crystal, system, theory, remark, result
H adatom on Al/Rh-terminated RhAl(110) at an initial O coverage of 8.9 nm⁻², surface cell area 1.01 nm², optB88-vdW//rev-vdW-DF2, the same calculation in rev-vdW-DF2 missed its lab check on clean surfaces; the surface itself rearranges; may include a further rebuilding of the surface, formation energy (against H2(g)) -0.24 eV; change in adsorption energy from the clean surface (positive if weaker) 0.20 eV
AlH2Cp adsorbed on Al/Cu-terminated θ-CuAl2(101), -, rev-vdW-DF2, this method missed its lab check, "formation energy (against AlH2Cp(g)) -1.54 eV; formation energy (against Al(s), CH4(g) and H2(g)) 5.04 eV"
CHCCHCHCHCCH(ads) on Rh(100), -, r2SCAN+rVV10//rev-vdW-DF2, the same calculation in rev-vdW-DF2 missed its lab check, formation energy (against CH4(g) and H2(g)) 5.76 eV
Ru(cyclo[CCHCHCHCHCH])* on Al/Ru-terminated RuAl(110), -, optB88-vdW//rev-vdW-DF2, "the same calculation in rev-vdW-DF2 missed its lab check; an adsorbate's ring lies on the surface, and has nearly left its metal", "formation energy (against Ru(s), CH4(g) and H2(g)) 6.14 eV"
"substitutional silicon (Si_Hf) near the interface in an amorphous HfO2-on-InGaZn4O7 stack, both layers amorphous", "1.0 Å into the amorphous HfO2 from interface 1, at a site bonded to 7 O, Fermi level at the VBM of amorphous InGaZn4O7, against Si and hcp Hf", HISS, one site in one model; includes a wider rearrangement of the stack; a hybrid's energy for a metal is a doubtful reference; not checked against measurements, formation energy (charge 0) 2.23 eV
SiH2Cl* on Co–Si-terminated CoSi(100) with 1.9 preadsorbed Cp groups per nm², surface cell area 1.56 nm², rev-vdW-DF2, this method missed its lab check on clean surfaces, "formation energy (against SiH4(g), HCl(g) and H2(g)) -2.30 eV"
CC(C)O(ads) on Ir(100), -, r2SCAN+rVV10//rev-vdW-DF2, the same calculation in rev-vdW-DF2 missed its lab check, "formation energy (against CH4(g), H2O(g) and H2(g)) 4.93 eV"
CH2CH2OH on Ru(0001) at an initial Cp coverage of 1.9 nm⁻², surface cell area 1.59 nm², rev-vdW-DF2, this method missed its lab check on clean surfaces, "formation energy (against CH4(g), H2O(g) and H2(g)) 1.36 eV"
interstitial H near the interface of SiO2 on relaxed Si0.5Ge0.5(001), "8.6 Å into the Si0.5Ge0.5 from interface 1, bonded to 2 Si at charge +1, bonded to 1 Si at charge -1, Fermi level at the VBM of Si0.5Ge0.5, against H2 molecules", HISS, one site in one model; not checked against measurements, formation energy (charge +1) 0.97 eV; formation energy (charge 0) 1.83 eV; formation energy (charge -1) 2.18 eV
adsorbed P atom on Pt(111), -, rev-vdW-DF2, this method missed its lab check, formation energy (against PH3(g) and H2(g)) -2.35 eV
V_Si near the HfSiO4/Si(001) interface, "3.1 Å into the Si from interface 1, upper (001) face of Si against HfSiO4, site bonded to 4 Si, EF at the Si VBM, vs. Si", r²SCAN, one site in one model; includes a wider rearrangement of the stack; the defect moves or rebonds away from this site; not checked against measurements, formation energy (charge 0) 2.36 eV; formation energy (charge -1) 3.39 eV
interstitial N near the interface of amorphous HfO2 on amorphous In3GaZn2O8, "0.6 Å into the amorphous In3GaZn2O8 from interface 2, bonded to 2 O at charge +3, bonded to 2 Hf + 1 In + 1 O at charge -1, Fermi level at the VBM of amorphous In3GaZn2O8, against N2 molecules", HSE06, one site in one model; includes a wider rearrangement of the stack; not checked against measurements, formation energy (charge 0) 3.65 eV; formation energy (charge -1) 6.20 eV
missing O atom near the interface of amorphous La2O3 with amorphous SiO2, "a-La2O3, 4.9 Å from interface 2, 4-La-bonded site, EF at a-La2O3 VBM, chemical potential from the O2 molecule", r²SCAN, one site in one model; the defect moves or rebonds away from this site; a lower structure may be missing; not checked against measurements, formation energy (charge +2) -0.08 eV
interstitial H near the interface of pseudomorphic Al0.5Ga0.5N on GaN(0001), "0.1 Å into the Al0.5Ga0.5N from interface 2, the N face, (000-1), of GaN against Al0.5Ga0.5N, bonded to 1 Ga + 1 N at charge +1, bonded to 2 Al + 1 Ga at charge -1, Fermi level at the VBM of GaN, against H2 molecules", HISS, one site in one model; not checked against measurements, formation energy (charge +1) -1.10 eV; formation energy (charge 0) 3.07 eV; formation energy (charge -1) 5.17 eV
CN adsorbed on Al-terminated D023-ZrAl3(110), -, RPBE//rev-vdW-DF2, the same calculation in rev-vdW-DF2 missed its lab check, "formation energy (against CH4(g), NH3(g) and H2(g)) 2.33 eV"
"SiCH3 on PF3-precovered (2.9 nm⁻²) Ni-terminated δ-Ni2Si(100), b<a<c", surface cell area 1.05 nm², rev-vdW-DF2, this method missed its lab check on clean surfaces, "formation energy (against CH4(g), SiH4(g) and H2(g)) -0.74 eV; change in adsorption energy from the clean surface (positive if weaker) 0.03 eV"
Al(iPr-amd)(C2H5) adsorbate on the Al-terminated (10-11) surface of Ni2Al3, "iPr-amd: N,N'-diisopropylacetamidinate", rev-vdW-DF2, this method missed its lab check, "formation energy (against Al(s), CH4(g), NH3(g) and H2(g)) 4.98 eV"
adsorbed cyclo[C(CH2CH3)CH2CH2CHCH] on the Al-terminated NiAl(100) surface, -, r2SCAN+rVV10//rev-vdW-DF2, the same calculation in rev-vdW-DF2 missed its lab check, formation energy (against CH4(g) and H2(g)) 5.04 eV
an O vacancy near the interface of orthorhombic Hf0.5Zr0.5O2(100) on amorphous Al2O3, "2.9 Å into the amorphous Al2O3 from interface 2, at a site bonded to 3 Al, Fermi level at the VBM of orthorhombic Hf0.5Zr0.5O2, against O2 molecules", HISS, one site in one model; a lower structure may be missing; not checked against measurements, formation energy (charge +2) -4.82 eV
CHCHCH adsorbed on Al/Cu-terminated η2-CuAl(001) (axes b < c < a), -, RPBE//rev-vdW-DF2, the same calculation in rev-vdW-DF2 missed its lab check, formation energy (against CH4(g) and H2(g)) 4.06 eV
Ti(cyclo[CCHCHCHCHCH]) adsorbed on Si/Ti-terminated C54-TiSi2(131) (axes a < b < c), -, r2SCAN+rVV10//rev-vdW-DF2, the same calculation in rev-vdW-DF2 missed its lab check, "formation energy (against Ti(s), CH4(g) and H2(g)) 5.54 eV"
oxygen interstitial close to the amorphous Al2O3/amorphous InGaZn4O7 interface, "1.4 Å into the amorphous Al2O3 from interface 2, bonded to 2 Al + 1 In at charge +1, bonded to 2 Al + 1 In at charge -2, Fermi level at the VBM of amorphous InGaZn4O7, against O2 molecules", r²SCAN, one site in one model; the defect moves or rebonds away from this site; not checked against measurements, formation energy (charge -2) 2.15 eV
SiH3SiH2SiH2 adsorbed on Si-terminated CoSi2(111) precovered with 2.7 Me-amd per nm², "1.49 nm² cell, Me-amd: N,N'-dimethylacetamidinate", rev-vdW-DF2, this method missed its lab check on clean surfaces; the layer has a lower arrangement that the search missed, formation energy (against SiH4(g) and H2(g)) -0.89 eV
"fluorine incorporated in place of oxygen in an amorphous oxide of In, Ga and Zn in the atomic ratio 2:1:1", "at an O site with original bond lengths of 1.86 and 1.90 Å (Ga–O) and 2.05 Å (In–O), EF at the CBM, relative to ½F2 and ½O2", HISS, a learned potential made the glass; not checked against measurements; one site in one model; includes a lasting rearrangement of the glass, formation energy (charge +1) -0.68 eV
amorphous indium gallium oxide (1:5 In:Ga) with one O replaced by F, "for EF at the conduction band minimum and ½F2 and ½O2 reservoirs, at the oxygen site formerly bound to gallium at 1.85, 1.85 and 1.89 Å", r²SCAN, a learned potential made the glass; not checked against measurements; one site in one model; includes a lasting rearrangement of the glass, formation energy (charge +1) -0.16 eV
Ga_As substitutional defect near the HfO2/GaAs(110) interface, "7.3 Å into the GaAs from interface 1, the upper (110) face of GaAs against HfO2, at a site bonded to 4 Ga, Fermi level at the VBM of GaAs, against α-Ga and grey As", HISS, one site in one model; a hybrid's energy for a metal is a doubtful reference; not checked against measurements, formation energy (charge +2) 3.03 eV; formation energy (charge +1) 2.85 eV; formation energy (charge 0) 2.96 eV; formation energy (charge -1) 3.42 eV; formation energy (charge -2) 4.25 eV
"H* on N-precovered, Si-terminated tetragonal WSi2(112) (7.2 N/nm²)", surface cell area 1.24 nm², RPBE//rev-vdW-DF2, the same calculation in rev-vdW-DF2 missed its lab check on clean surfaces; the surface itself rearranges, formation energy (against H2(g)) -0.48 eV; change in adsorption energy from the clean surface (positive if weaker) 0.04 eV
interstitial Na near the interface of SiO2 on Si3N4, "4.8 Å into the amorphous Si3N4 from interface 2, bonded to 1 H + 3 N at charge +1, Fermi level at the VBM of amorphous Si3N4, against bcc Na", HISS, one site in one model; a hybrid's energy for a metal is a doubtful reference; not checked against measurements, formation energy (charge +1) -4.20 eV
oxygen vacancy in amorphous indium–magnesium oxide (In:Mg atomic ratio 5:1), "O site with 2 In + 2 Mg neighbours, averaged over 3 sites, EF = CBM, ½O2 reference", HSE06, a learned potential made the glass; not checked against measurements, formation energy (charge +2) 2.00 eV
adsorbed H atom on the Si-terminated (110) surface of Mo3Si carrying 11.8 preadsorbed Si per nm², surface cell area 1.35 nm², RPBE//rev-vdW-DF2, the same calculation in rev-vdW-DF2 missed its lab check on clean surfaces; the surface itself rearranges, formation energy (against H2(g)) -0.25 eV; change in adsorption energy from the clean surface (positive if weaker) -0.32 eV
"near-interface Si vacancy, SiO2 on the polar faces of 4H SiC, model no. 3", "0.6 Å into the 4H-SiC from interface 1, the Si face, (0001), of 4H-SiC against SiO2, at a site bonded to 3 C + 1 O, Fermi level at the VBM of 4H-SiC, against Si", r²SCAN, one site in one model; includes a wider rearrangement of the stack; not checked against measurements, formation energy (charge -2) 10.49 eV; formation energy (charge -3) 13.08 eV; formation energy (charge -4) 16.20 eV
"N(CH3)2* on C-precovered Mo(321), 7.2 C nm⁻²", surface cell area 1.67 nm², optB88-vdW//rev-vdW-DF2, the same calculation in rev-vdW-DF2 missed its lab check on clean surfaces; the surface itself rearranges, "formation energy (against CH4(g), NH3(g) and H2(g)) -0.49 eV"